Relaxed structures from a DFT study of Al on Hf's site next to Lu on Hf's site in HfO2 (P21/c)

They can include metastable forms, forms that only their symmetry keeps from distorting, and reference structures, such as a clean host or a free molecule. Many lattices were held, and may come from another functional. Learned potentials proposed many of the starting structures, and made any amorphous part.

A supercell with the defect (1 Al, 46 Hf, 1 Lu and 96 O atoms, charge -2), relaxed in r2SCAN:
144
Lattice="-4.2489 10.3633 -5.2169 4.2489 10.3633 5.2169 11.0918 -5.1816 -5.2374" pbc="T T T"
Hf 7.738 5.386 -8.94
O 6.191 6.517 -7.964
O 6.673 3.849 -7.735
O 6.643 9.031 -7.722
O 3.445 6.129 -7.056
O 8.48 0.876 -7.035
O 8.489 6.052 -7.043
O 8.455 11.232 -7.028
Hf 5.092 4.978 -6.763
Hf 5.077 10.154 -6.746
Hf 7.301 2.38 -6.32
Hf 2.196 7.544 -6.323
Hf 7.312 7.565 -6.322
O 9.013 -1.726 -6.043
O 3.962 3.456 -6.024
O 9.024 3.464 -6.034
O -1.199 8.644 -6.029
O 9.024 8.644 -6.039
O 3.9 8.669 -6.016
O 10.842 -3.937 -5.357
O 5.737 1.257 -5.347
O 10.849 1.258 -5.344
O 0.656 6.428 -5.329
O 5.749 6.448 -5.35
O 10.84 6.433 -5.35
O 0.612 11.598 -5.34
O 5.669 11.633 -5.339
O 10.857 11.614 -5.342
O 6.252 3.932 -5.117
O 1.116 9.1 -5.108
O 6.226 9.123 -5.116
O 6.145 14.201 -5.031
O 2.964 12.054 -4.455
O 8.052 1.716 -4.432
O 2.959 6.889 -4.425
O 8.054 6.904 -4.422
O -2.182 12.069 -4.422
O 8.058 12.077 -4.436
Al 4.518 13.061 -4.316
Hf 9.773 13.175 -4.158
Hf 9.743 -2.393 -4.148
Hf 4.659 2.814 -4.145
Hf 9.761 2.811 -4.138
Hf -0.447 7.978 -4.141
Hf 4.661 8.002 -4.143
Hf 9.757 8.009 -4.136
Hf -0.47 13.167 -4.138
Hf 6.865 0.21 -3.714
Hf 11.976 0.22 -3.704
Hf 1.752 5.401 -3.703
Hf 6.877 5.402 -3.706
Hf 11.98 5.392 -3.698
Hf 1.776 10.597 -3.721
Hf 6.813 10.648 -3.708
Hf 11.983 10.581 -3.713
Hf 6.829 15.7 -3.693
O 8.584 -0.879 -3.434
O 3.472 4.31 -3.42
O 8.589 4.302 -3.408
O -1.637 9.478 -3.415
O 3.474 9.487 -3.413
O 8.572 9.516 -3.441
O 3.72 14.479 -3.405
O 8.615 14.681 -3.434
O 5.289 11.874 -2.805
O 5.298 1.338 -2.738
O 10.402 1.343 -2.734
O 0.181 6.507 -2.721
O 5.318 6.533 -2.749
O 10.417 6.521 -2.732
O 0.18 11.665 -2.741
O 10.418 11.709 -2.74
O 5.32 16.907 -2.734
O 5.798 -1.319 -2.501
O 0.66 3.845 -2.479
O 5.794 3.857 -2.524
O 10.892 3.856 -2.473
O 0.677 9.014 -2.494
O 10.895 9.038 -2.512
O 5.781 9.078 -2.505
O 0.619 14.146 -2.481
O 6.03 14.396 -2.281
O 2.505 0.877 -1.813
O 7.61 0.863 -1.842
O 7.609 6.034 -1.803
O 2.502 6.065 -1.818
O 12.744 6.051 -1.827
O 2.492 11.239 -1.819
O 7.597 11.254 -1.827
O 2.581 16.414 -1.775
Hf 9.319 10.159 -1.556
Hf 4.259 15.251 -1.561
Hf 4.222 -0.224 -1.532
Hf 9.307 4.923 -1.478
Hf -0.896 4.961 -1.509
Hf 4.222 4.965 -1.526
Hf -0.884 10.144 -1.528
Hf 4.215 10.175 -1.534
Hf -0.889 15.342 -1.536
Hf 1.313 2.369 -1.089
Hf 6.426 2.366 -1.1
Hf 11.508 2.382 -1.063
Hf 11.543 7.538 -1.099
Hf 1.337 7.56 -1.082
Hf 6.442 7.564 -1.09
Hf 1.312 12.729 -1.087
Hf 6.437 12.782 -1.119
Hf 1.354 17.87 -1.119
O 8.144 3.421 -0.79
O 2.993 3.489 -0.805
O 13.247 3.47 -0.813
O 3.04 8.674 -0.802
O 8.17 8.66 -0.848
O 3.019 13.817 -0.776
O 4.844 6.464 -0.174
O 9.985 6.408 -0.128
O 4.871 11.625 -0.134
O 5.303 3.845 0.034
O 0.225 3.92 0.126
O 0.241 9.102 0.131
O 5.363 9.117 0.103
O 10.478 9.103 0.089
O 0.242 14.29 0.123
O 0.247 19.461 0.101
O 5.33 14.261 0.164
O 2.077 6.894 0.801
O 12.291 6.88 0.775
O 7.22 6.965 0.751
O 2.064 12.058 0.808
O 7.19 12.094 0.795
O 2.077 17.259 0.806
Hf 3.824 7.956 1.088
Hf 8.908 7.988 1.067
Hf 3.773 13.165 1.095
Lu 6.118 5.289 1.496
Hf 6.016 10.589 1.501
O 2.589 4.305 1.802
O 2.609 9.463 1.812
O 7.741 9.512 1.784
O 2.596 14.663 1.822
O 4.41 6.521 2.528
O 4.438 11.686 2.486
O 4.948 9.023 2.71
Hf 3.364 10.12 3.686
